Simulation summary

crystal; symmetry; system; theory; remark; result
rupture of the Si–N linkage upon OH⁻ attack on Si(NH2)2F–NHSiH3 (a molecular model of silicon nitride) in aqueous media; -; 1 further explicit water, etchant at 1 mol/L, associative path; ωB97M-V/SMD//B3LYP-D4; "this method missed its lab check; with so few waters the separated reactants lie too high, so the etchant seems too reactive"; "ΔE_elec of the reactant complex vs. separated reactants -27.9 kJ/mol; electronic energy change from the separated reactants to the first transition state (forming the Si-O bond) -8.6 kJ/mol; E_el(INT1, adduct) − E_el(separated reactants) -89.5 kJ/mol; electronic energy of the hydrogen-transfer transition state (TS2) referenced to the infinitely separated reactants -39.0 kJ/mol; electronic energy of the second intermediate (adduct) relative to the isolated reactants -46.0 kJ/mol; ΔE‡_elec (separated reactants → TS3, Si–N bond rupture with H transfer) -43.8 kJ/mol"
the gas-phase ion-pair formation e⁻ + SnCl4(NMe3) → SnCl4⁻ + NMe3⁺ + e⁻; -; -; PBE0-D3(BJ)//ωB97X-D3(BJ); not checked against measurements; reaction threshold energy from thermochemistry at 0 K 5.84 eV
bare Mo(110) versus amorphous Si3N4 with 4.3 NH2 and 4.3 NH per nm²; -; "initial uptake of Mo(CO)6 after the inhibitor benzenethiol (100 Pa; a layer with a one-molecule gap in each cell wherever it stays), precursor at 10 Pa"; transition-state theory on rev-vdW-DF2//r2SCAN+rVV10 (no better than guessing on published processes); "this method missed its lab check on sticking probabilities; first steps on ideal surfaces, not a film's selectivity; one patch of a glass that a learned potential made; the slab has a lower form; this approach missed its lab check on selectivity; uptake on Mo(110) may be too high"; "log10 of the uptake selectivity for Mo(110) over Si3N4 (ratio of rates) at 150 °C 13.2; log10 of the uptake selectivity for Mo(110) over Si3N4 (ratio of rates) at 250 °C 11.5; log10 of the uptake selectivity for Mo(110) over Si3N4 (ratio of rates) at 350 °C 10.3"
gas-phase reaction [InH]2 → 2 InH; -; -; a collision-limit estimate on PBE0-D3(BJ); not checked against measurements; "upper bound on log10(k∞/s⁻¹) at 200 °C 2.2; upper bound on log10(k∞/s⁻¹) at 300 °C 4.5; upper bound on log10(k∞/s⁻¹) at 400 °C 6.1"
Ir (iridium); #225; kink in a close-packed, triangular-microfaceted step of type B bounding the (111) terrace, from the unreconstructed (9 11 5) vicinal surface, kink spacing 6.8 Å, terrace width 7.8 Å; LDA on rescaled PBEsol geometries; "the same calculation in r2SCAN+rVV10 missed its lab check; not converged with the slab's thickness or the k-mesh"; "formation energy per kink 367 meV; mean thermal kink spacing x_0 (independent-kink estimate, 25 °C) 220000 nm; mean thermal kink spacing x_0 (independent-kink estimate, 200 °C) 1100 nm; mean thermal kink spacing x_0 (independent-kink estimate, 400 °C) 76 nm"
amorphous InGaZnO4 with 6.9 OH per nm²; -; adsorbed product of the step O-H* + Ti(NMe2)4 → O-Ti(NMe2)3* + HNMe2, coverage 0.86 per nm²; r2SCAN on r2SCAN+rVV10 geometries; "one small patch, and a learned potential made the glass; the surface is metastable, as it has a lower form; the product may have lower forms"; ΔVL on adsorption with respect to the adsorbate-free substrate -0.29 eV
F-adsorbed Mo(100) (θ = 15.2 F/nm², initially adsorbate-free surface); -; removal of one surface atom as MoF6(g), 0.79 nm² slab cell; RPBE//r2SCAN+rVV10; "not checked against measurements; an upper bound; r2SCAN+rVV10's magnetism here may be an artefact"; E_removal (easiest site found, any ligands from the surface) 2.03 eV
the reaction CHCHCHCCCO* → CHCHCHCC* + CO* on Ru(10-11); -; -; r2SCAN+rVV10//rev-vdW-DF2; not checked against measurements; reaction energy relative to isolated adsorbed species, without coadsorbate interactions -1.01 eV
methylated amorphous SiO2 (a model of SiOCH), with 2.8 Si-CH3 and 1.4 OH per nm²; -; "bis(cyclopentadienyl)ruthenium adsorbed on a full inhibitor layer of bis(dimethylamino)dimethylsilane (bound by SiMe2(NMe2)2 + H* → SiC4H12N* + C2H7N; 0.7 per nm²), 1.45 nm² cell"; transition-state theory on optB88-vdW//r2SCAN+rVV10; "not checked against measurements; one patch of a glass that a learned potential made; the slab may have a lower form; with estimated vibrations"; "Arrhenius activation energy of molecular desorption at 250 °C 0.70 eV; log10[k_des,mol (s⁻¹)] at 150 °C 7.9; log10[k_des,mol (s⁻¹)] at 250 °C 9.5; log10[k_des,mol (s⁻¹)] at 350 °C 10.6"
amorphous indium gallium oxide with an atomic In:Ga ratio of 1:1; -; "Ga atom (bonded to 4 O; 3.77 Å from the defect) at interstitial H (charge -1; as a hydroxyl; nearest metals Ga at 2.3 Å, In at 2.5 Å, In at 2.8 Å, In at 3.1 Å and In at 3.4 Å)"; HSE06 on r2SCAN geometries; "such values missed their lab check; a learned potential made the glass; metals trap two of the electrons, and in HSE06 such forms are almost never as stable as charge +1; includes a lasting rearrangement of the glass"; quadrupole interaction constant C_Q of the ⁷¹Ga nucleus 20.7 MHz
SiH2Cl2(a) → SiH2Cl(a) + Cl(a) on Si-terminated C54-TiSi2(111) with 8.8 atoms/nm² of predeposited Si; -; slab cell with a surface area of 1.36 nm²; rev-vdW-DF2; "this method missed its lab check on clean surfaces' barriers; it binds differently on the clean surface; the clean surface's value is doubtful"; difference in gas-referenced transition-state energy between the covered and clean surfaces (covered − clean) 0.77 eV
amorphous Al2O3 with 7.2 OH/nm²; -; "Mo(CO)6 adsorbed on a full inhibitor layer of HCOOH (bound by HCOOH + OH* → CHO2* + H2O; 4.5 per nm²), in-plane cell area 1.11 nm²"; transition-state theory on rev-vdW-DF2//r2SCAN+rVV10; "not checked against measurements; one patch of a glass that a learned potential made; the slab has a lower form; with estimated vibrations"; log10[k_des,mol (s⁻¹)] at 150 °C 12.7
a free-standing (101) film of 4 cation layers cut from polar orthorhombic (Pmn21) HfO2; -; indexed on a 3.4 × 5.1 × 3.8 Å cell, bare, faces named by its polarization as cut; r2SCAN+rVV10; "not checked against measurements; the film left that phase as it relaxed, and what it became depends on the search"; "eff. coordination no., cation layer 1 from the positive-polarization side 4.8; eff. coordination no., cation layer 2 from the positive-polarization side 6.1; eff. coordination no., cation layer 3 from the positive-polarization side 6.1; eff. coordination no., cation layer 4 from the positive-polarization side 4.8"
neutral Zn atom interacting with a neutral Se atom in vacuum; -; lowest electronic state found, relative to the separated-atom limit; scalar-relativistic LDA; not checked against measurements; "potential energy of interaction with the atoms 1.2 Å apart 37.51 eV; potential energy of interaction with the atoms 1.3 Å apart 22.79 eV; potential energy of interaction with the atoms 1.4 Å apart 13.36 eV; potential energy of interaction with the atoms 1.5 Å apart 7.275 eV; potential energy of interaction with the atoms 1.6 Å apart 3.365 eV; potential energy of interaction with the atoms 1.8 Å apart -0.594 eV"
near-interface oxygen vacancy in a-HfO2/a-InGaZn4O7; -; layer: amorphous InGaZn4O7, distance from interface 1: 5.5 Å, bonded atoms: 1 In + 3 Zn; r2SCAN meta-GGA; "one site in one model; a metastable level in HSE06; the glass itself may hold the carrier; not converged with the cell's size; the same calculation in HSE06 missed its lab check"; Fermi level above the amorphous InGaZn4O7 VBM at which charge states +1 and 0 have equal formation energy 1.22 eV
a (100) superlattice of rutile TiO2 and HfO2; -; 5 and 1 cation planes in turn, stress-free, space group P2, the ideal rutile cell's axes; r2SCAN+rVV10; "not checked against measurements; the rutile cell can't hold a distortion that may lower it; functionals disagree on whether it's polar; undoped rutile TiO2 comes out much too soft"; "average polar displacement of Ti along a 0.000 Å; mean polar off-centring of titanium along the b axis 0.000 Å; average Ti polar off-centering along c 0.058 Å"
gaseous Mg(iPr-amd)2; -; name: bis(N,N'-diisopropylacetamidinato)magnesium; ωB97M-V without VV10//ωB97X-D3(BJ); -; μ 0.07 D
reaction AlCpI2* → AlI2* + (Cp)* on Al-terminated Al3Ta(110); -; -; r2SCAN+rVV10//rev-vdW-DF2; the same calculation in rev-vdW-DF2 missed its lab check; "transition-state energy relative to the adsorbed reactant 0.50 eV; transition-state energy relative to the gas-phase reactant -2.08 eV"
In-Ga-Zn oxide (amorphous, 1:1:2 metal atomic ratio); -; "Zn atom (bonded to 4 O; 2.46 Å from the defect) at an O vacancy holding one H (charge +1; as H on metal; the missing O was bonded to 2 In and 2 Zn; nearest metals Zn at 1.8 Å, In at 2.1 Å, In at 2.3 Å, Zn at 2.5 Å and In at 3.1 Å)"; r2SCAN meta-GGA; "not checked against measurements; a learned potential made the glass; without the cell's charged background, about 0.2 eV higher per unit of positive charge; with the core hole its sign may differ"; "Zn 1s XPS binding energy shift (initial-state approximation) referenced to the mean of all Zn sites in the defect-free film 0.57 eV; initial-state zinc 1s core-electron binding energy minus that of the same atom without the defect -0.06 eV"
polar orthorhombic (Pca21) Hf0.5Zr0.5O2 with Ba on 6.25% of the cation sites and compensating vacancies on 3.12% of the O sites; -; stress-free, one quasi-random Hf15Zr15Ba2O62 cell; r2SCAN+rVV10; -; "average effective coordination number of O 3.2; mean bond length of oxygen atoms 2.133 Å"
gas-phase abstraction Ni(acac)2 + Cl → Ni(CH3C(O)CHC(CH2)O)(acac) + HCl; -; acac: acetylacetonate; ωB97M-V//ωB97X-D3(BJ); -; "κ_Eckart (highest TS, 100 °C) 1; κ_Eckart (highest TS, 200 °C) 1; κ_Eckart (highest TS, 300 °C) 1; κ_Eckart (highest TS, 400 °C) 1"
C on P's site in free-standing monolayer phosphorene; -; -; r2SCAN+rVV10+SOC; "depends on the cell's size; such values missed their lab check"; "(+/0) defect level above the top of the valence band -0.24 eV; donor ionization energy (+/0) 1.27 eV; position of the +1/0 defect transition level relative to E_vac -5.44 eV"
HCl-mediated Ga–P bond scission in the GaP model cluster Ga(OH)2(H2O)-PH2 in water; -; 3 extra explicit H2O, [preassociated etchant] = 1 M, via initial coordination of the entering group to the metal; ωB97M-V/C-PCM//B3LYP-D4; "this method missed its lab check; the change with temperature is unreliable; the metal has fewer neighbors than in many solids, so may react far more easily than its film; the metal may hold too few waters; ωB97M-V's barriers on metals are below measured ones"; base-10 logarithm of the per-bond Eyring rate in s⁻¹ at 80 °C and a pre-associated etchant concentration of 1 mol L⁻¹ 1.9
metathesis reaction AlH(CH3)2 + AlI3 → AlH(CH3)I + Al(CH3)I2 in the gas phase; -; -; ωB97M-V//ωB97X-D3(BJ); not checked against measurements; "enthalpy of reaction at 298 K -26.3 kJ/mol; Gibbs free energy of the products relative to the reactants at 100 °C and 1 bar -35.5 kJ/mol; Gibbs free energy of the products relative to the reactants at 200 °C and 1 bar -38.3 kJ/mol; Gibbs free energy of the products relative to the reactants at 300 °C and 1 bar -41.1 kJ/mol; Gibbs free energy of the products relative to the reactants at 400 °C and 1 bar -44.0 kJ/mol"
paratellurite (tellurium dioxide); -; Y on the Te site (YTe); r2SCAN meta-GGA; this charge state isn't settled; "closest yttrium–oxygen distance, charge state +2 2.23 Å; Y displacement from the ideal lattice site, charge state +2 0.90 Å; closest yttrium–oxygen distance, charge state -1 2.18 Å; Y displacement from the ideal lattice site, charge state -1 0.35 Å"
gaseous TaF3Cl2⁺; -; doublet, cation of: dichlorotrifluorotantalum; ωB97X-D3(BJ); -; "shortest Ta–F bond length (central atom to ligand) 1.808 Å; longest center-to-ligand Ta–F distance 1.821 Å; shortest Ta–Cl bond length (central atom to ligand) 2.364 Å; longest center-to-ligand Ta–Cl distance 2.413 Å; Cl–Ta–Cl angle 65 °; narrowest Cl–Ta–F angle 88 °"
Ti-site Mg dopant–oxygen vacancy complex at the 180° (100) domain wall in tetragonal PbTiO3; -; with a and b clamped to SrTiO3, charge 0, defect at (0.5, 0.5, 0.5) and (0.5, 0, 0.5) of the non-polar parent's cell, one defect per 65 Å² of wall; r2SCAN+rVV10; not checked against measurements; "defect–domain-wall binding energy (positive = attractive) 0.469 eV; absolute energy difference between the two domains 0.001 eV"
monoclinic gallium(III) oxide; -; Be–H defect pair (Be_{Ga}–H_{i}), charge +1, at a 4-fold site of Ga, C1 symmetry, atom: the defect's H, with 1 O as neighbours; r2SCAN meta-GGA; -; ΔZPE (H − D, harmonic approximation) 90 meV
electron-attachment-induced fragmentation of vapor-phase CrO2F2 into CrOF2⁻ and neutral O; -; -; r2SCAN-D4//ωB97X-D3(BJ); "not checked against measurements; the double hybrid and the other functionals disagree"; reaction threshold energy from thermochemistry at 0 K 2.75 eV
amorphous TiO2 with 4.1 OH/nm²; -; "reaction O-H* + HfCl4 → O-HfCl3* + HCl at a full inhibitor layer of butanethiol (bound by BuSH + OH* → C4H9S* + H2O; 2.7 per nm²), 1.46 nm² surface unit cell, gas-phase pressure of 10 Pa"; transition-state theory on optB88-vdW//r2SCAN+rVV10; "not checked against measurements; an unconfirmed saddle; one patch of a glass that a learned potential made; with estimated vibrations"; "base-10 logarithm of the per-site net rate in s⁻¹ at 150 °C, assuming no competing reactions 0.0; base-10 logarithm of the per-site net rate in s⁻¹ at 250 °C, assuming no competing reactions 3.0; base-10 logarithm of the per-site net rate in s⁻¹ at 350 °C, assuming no competing reactions 4.0"
gaseous Zr(tBu)Cl3⁺; -; doublet, cation of: (tert-butyl)trichlorozirconium; ωB97X-D3(BJ); -; max. Hirshfeld spin on any one Cl atom 0.04
c-[CCCH2CHCCCHCH2]* → CCHCH2CCCH2CHC* on Rh(211); -; -; harmonic transition-state theory on RPBE//rev-vdW-DF2; -; "log10 k_f(200 °C) in s⁻¹ 3.9; log10 k_f(300 °C) in s⁻¹ 5.6; log10 k_f(400 °C) in s⁻¹ 6.8; log10(k_rev/s⁻¹) at 300 °C 2.1"